Computed values

tetragonal In₅AuBa (P4/mmm) by DFT-PBEsol -> elastic constant C33 80.72 GPa, elastic constant C44 17.46 GPa, Poisson's ratio (Hill average) 0.302, longitudinal speed of sound in a polycrystal 3.100 km/s, transverse speed of sound in a polycrystal 1.650 km/s, elastic Debye temperature 184.2 K
triclinic AsPO₂F₆ (P1̄), under 8 GPa pressure by HSE06+D3(BJ) (remark: without LO-TO splitting) -> top optical phonon 1242 cm-1